6-cation-layer free-standing (2̄01) slab of C2/m θ-Al₂O₃, indices in the a, b, c = 11.8, 2.9, 5.6 Å setting, adsorbate-free by r2SCAN on r2SCAN+rVV10 geometries (remark: not checked against measurements) -> surface energy (mean of both faces) 1.42 J/m2, energy relative to the bulk α (corundum, R-3c) phase 358.3 meV per cation, energy of the crystal that it was cut from relative to the bulk α (corundum, R-3c) phase 54.6 meV per cation, magnitude of the difference between its faces' vacuum levels 0.00 eV
CH₃C(CH₂)CH₂* decomposition to tmm* and H* over Ru(101̄5), tmm: trimethylenemethane by optB88-vdW//rev-vdW-DF2 (remark: the same calculation in rev-vdW-DF2 missed its lab check) -> activation barrier from the adsorbed reactant 0.52 eV
amorphous SiO₂ layer between (110)-oriented tungsten electrodes with an additional 1.8 oxygen atoms per square nanometre, W atom (bonded to 10 W at 2.59 to 3.21 Å; in the electrode's outer plane) in a stack by PBEsol ΔSCF on r2SCAN geometries (remark: atoms' shifts narrowly missed their lab check; one small model of the interface; the stack has a lower, rebuilt form) -> core-level W 4f7/2 binding energy (from the Fermi level, calibrated to one measured line) 30.74 eV, core-level W 4f binding-energy shift (relative to the mean line inside the electrode) -0.41 eV, initial-state part of the W 4f shift (relative to the mean line inside the electrode) -0.25 eV, final-state (screening) part of the W 4f shift (relative to the mean line inside the electrode) -0.16 eV
OH-terminated α-cristobalite SiO₂(101) with 4.9 single Si-OH groups per nm², band of the C-C stretch of CH bonded to two C and Ru (mixed with the skeletal bend at Ru bonded to five C and two O; the lower in wavenumber of 2 such; one mode per cell) at the reacting site after the step O-H* + RuCp2 → O-Ru(C5H5)* + CpH, cell area 1.6 nm² by PBEsol (remark: such values missed their lab check in r2SCAN+rVV10; the product may have lower forms) -> harmonic wavenumber 1106 cm-1
Mo(110) (clean surface), FC6H4NH2 adsorbed, 1.12 nm² supercell by transition-state theory on optB88-vdW//r2SCAN+rVV10 (remark: not checked against measurements) -> Arrhenius activation energy of molecular desorption (250 °C) 2.79 eV, log10 of the rate constant of molecular desorption in s⁻¹ (150 °C) -14.1, log10 of the rate constant of molecular desorption in s⁻¹ (250 °C) -7.7, log10 of the rate constant of molecular desorption in s⁻¹ (350 °C) -3.4, log10 of the rate constant of molecular desorption in s⁻¹ (450 °C) -0.3
CsCl-type NiAl(110) / about 10 Å of melt-quenched Ta3SiN2 / CsCl-type NiAl(110) junction, lowest-energy structure of 3 small-cell samples, stack written from bottom to top, close-packed directions parallel by RPBE (remark: the same calculation in r2SCAN missed its lab check; a learned potential made the glass) -> rigid work of separation (at the weakest rigid cut) 2.97 J/m², relaxed work of separation (at the weakest rigid cut) 2.23 J/m², rigid work of separation (between the lower NiAl and the Ta3SiN2) 3.09 J/m², rigid work of separation (between the Ta3SiN2 and the upper NiAl) 3.30 J/m²
4H-SiC slab with SiO₂-covered polar surfaces, O atom (bonded to 1 H at 0.96 Å and 1 Si at 1.60 Å with an angle of 119°; 4.8 Å from the defect's centre; 3.5 Å into the amorphous SiO2 from the interface at the Si face (0001) of 4H-SiC) at an O vacancy (charge 0; 3.8 Å into the amorphous SiO2 from the interface at the C face (000-1) of 4H-SiC) in a stack by PBEsol ΔSCF on HSE06 geometries (remark: atoms' shifts narrowly missed their lab check; one small model of the interface) -> core-level O 1s binding-energy shift (relative to the same atom without the defect) 0.13 eV, initial-state part of the O 1s shift (relative to the same atom without the defect) 0.11 eV, final-state (screening) part of the O 1s shift (relative to the same atom without the defect) 0.02 eV
two-atom system of uncharged As and Cs in free space, most stable electronic state found within the spin-unrestricted approach by scalar-relativistic r2SCAN -> net number of unpaired spins (0.8 Å apart) 0.00, net number of unpaired spins (0.9 Å apart) 0.00, net number of unpaired spins (1 Å apart) 0.00, net number of unpaired spins (1.1 Å apart) 0.00, net number of unpaired spins (1.2 Å apart) 0.00, net number of unpaired spins (1.3 Å apart) 0.00
an O vacancy with added 2 H near the interface of amorphous SiO2 on amorphous InGaZnO4 (model 2), 6.6 Å into the amorphous InGaZnO4 from interface 1 by HISS (remark: one site in one model; the passivant doesn't stay bonded at the defect; includes a wider rearrangement of the stack; an unsure charge correction; not checked against measurements) -> binding energy (positive if bound) relative to 2 free H atoms (Fermi level at the CBM of amorphous InGaZnO4) 7.01 eV
gas-phase dissociative ionization e⁻ + HfCpH → HfCp⁺ + H + 2 e⁻ by r2SCAN-D4//ωB97X-D3(BJ) (remark: not checked against measurements; a ground state's spin is unsure; a structure keeps a stray imaginary mode) -> thermochemical threshold energy at 0 K 9.00 eV
P21/c HfO₂ with 6.25% of the cations replaced by La, charge-balanced by O vacancies at 1.56% site concentration, in-plane cell vectors of the polar phase's (111) plane scaled by -3% biaxial strain, own orientation of lowest energy, one special quasi-random Hf₃₀La₂O₆₃ cell by LDA (remark: not checked against measurements) -> calculated band gap (counting any defect levels) 3.36 eV
wet-etch step in which aqueous OH⁻ breaks the Ge-O bond of the SiGe oxide model GeF₃-OSiH₃, extra explicit waters: 3, etchant: 1 M, mechanism: associative by LC-ωPBE-D3(BJ)/SMD//B3LYP-D4 (remark: this method missed its lab check; rough, as its top isn't a saddle) -> Gibbs energy barrier at 25 °C (largest rise from the reactants or any minimum reached first) 42.0 kJ/mol, log10 of the Eyring rate per bond in s⁻¹ (25 °C, 1 mol/L of etchant) 5.4
amorphous oxide with a metal composition of In:Ga:Zn = 1:3:6, Zn atom (neighbours O at 1.94, 2.05, 2.09, 2.16 and 2.20 Å; nearest metal Zn at 2.75 Å), non-defective cell, melt-quench realization 2 by r2SCAN (remark: not checked against measurements; a learned potential made the glass) -> initial-state Zn 1s binding-energy shift (relative to its element's mean in the defect-free film) -0.09 eV
B-Nb2O5 (space group C2/c), Mg on Nb's site by DD-RSH-CAM -> transition level above valence band (-1/-2) 1.70 eV, transition level below conduction band (-1/-2) 3.27 eV, transition level above valence band (-2/-3) 2.28 eV, transition level below conduction band (-2/-3) 2.69 eV
amorphous InGaZnO4 of low density (5.24 g/cm³), O atom (bonded to 3 In and 1 Ga; 3.83 Å from the defect) at an O vacancy (charge 0; the missing O was bonded to 2 Ga and 1 Zn; nearest metals Ga at 1.4 Å, Ga at 1.6 Å, Zn at 2.2 Å, Ga at 3.3 Å and In at 3.3 Å) by r2SCAN (remark: such values missed their lab check; a learned potential made the glass) -> quadrupole coupling C_Q of ¹⁷O -2.64 MHz, field-gradient asymmetry η 0.70
gaseous Cu(OiPr), name: isopropoxocopper by ωB97M-V without VV10//ωB97X-D3(BJ) (remark: not checked against measurements) -> mean static electronic polarizability 10.2 Å³
gas-phase dissociative ionization e⁻ + phenol → OPh + H⁺ + 2 e⁻ by B2GP-PLYP-D3(BJ)//ωB97X-D3(BJ) (remark: this method's mean absolute error is over its lab check's limit; spin-contaminated) -> thermochemical threshold energy at 0 K 17.35 eV
loss of C₂H₄ from gas-phase Co(C₂H₄)₂⁺ to form Co(C₂H₄)⁺ by ωB97M-V//ωB97X-D3(BJ) (remark: not checked against measurements; unsure, as CCSD(T) disagrees; the double hybrid and the other functionals disagree) -> dissociation energy at 0 K 1.79 eV
gaseous GeMe2(tBu), name: (tert-butyl)dimethylgermanium by r2SCAN-D4//ωB97X-D3(BJ) (remark: not checked against measurements) -> vertical ionization energy 7.08 eV, adiabatic ionization energy 6.19 eV, vertical electron affinity 0.55 eV, adiabatic electron affinity 1.25 eV, anion vertical detachment energy 1.71 eV
cubic Y2O3 (space group Ia-3), vacancy of O, charge +1, spin 1/2, about C1 symmetry, nucleus: Y with 5 O at 2.16 to 2.29 Å, 3.71 Å from the atom with the most spin by PBEsol on HSE06 geometries (remark: hardly checked against measurements for such a metal; the orbital term is left out, and may be large; the isotropic part lacks core polarization) -> isotropic ⁸⁹Y hyperfine coupling a -25.0 MHz, axial ⁸⁹Y hyperfine coupling b (A∥ = a + 2b) -4.08 MHz
F substituting for one Pd atom at a depth of 3.9 Å in Pd(100) by BEEF-vdW on rescaled rev-vdW-DF2 geometries (remark: the same calculation in rev-vdW-DF2 missed its lab check on pure metals) -> substitution energy (F taken from gaseous HF minus ½ H2, Pd returned to solid Pd) 2.46 eV
amorphous In-Ga-Zn oxide (In:Ga:Zn = 1:4:1), Ga atom (neighbours O at 1.82, 1.87 and 1.94 Å; H at 1.56 Å; nearest metal Zn at 3.02 Å; 1.56 Å from the defect) at an O vacancy holding two H (charge +2; as one H on metal and a hydroxyl; the missing O was bonded to 3 Ga; nearest metals Ga at 1.8 Å, Ga at 2.4 Å, Ga at 2.8 Å, Ga at 2.9 Å and Ga at 3.1 Å) by r2SCAN (remark: not checked against measurements; a learned potential made the glass; without the cell's charged background, about 0.2 eV higher per unit of positive charge; with the core hole its sign may differ) -> initial-state Ga 1s binding-energy shift (relative to its element's mean in the defect-free film) 0.10 eV, initial-state Ga 1s binding-energy shift (relative to the same atom without the defect) -0.14 eV
pristine NiSi(010) in the Pnma setting with b as the smallest lattice parameter, Cl atom (in Cl4Mo; bonded to Mo, and to 2 Ni of the surface) of reacted MoCl5 (split into Cl4Mo (on Ni and Si) and Cl (on Si)), adsorbed at an areal density of 0.89/nm² by r2SCAN ΔSCF on r2SCAN+rVV10 geometries (remark: not checked against measurements; the thin slab distorts; the surface is metastable, as it has a lower form; other products may be lower) -> core-level Cl 2p3/2 binding-energy shift (relative to Cl bonded to H in gaseous HCl, after adding the adsorbate-free surface's work function) -4.24 eV, initial-state part of the Cl 2p3/2 shift (relative to Cl bonded to H in gaseous HCl, after adding the adsorbate-free surface's work function) -0.06 eV, final-state (screening) part of the Cl 2p3/2 shift (relative to Cl bonded to H in gaseous HCl, after adding the adsorbate-free surface's work function) -4.18 eV
wurtzite GaN, nearest-neighbor Mn_Ga–V_Ga pair, spin magnetic moments of 2 and 3 μB in charge states -1 and -2, respectively by DD-r2SCAN (remark: the spin is unsure; may be a broken-symmetry spin state) -> mass-weighted displacement ΔQ between the charge states (-1/-2) 1.70 amu^½ Å, largest displacement of an atom between the charge states (-1/-2) 0.11 Å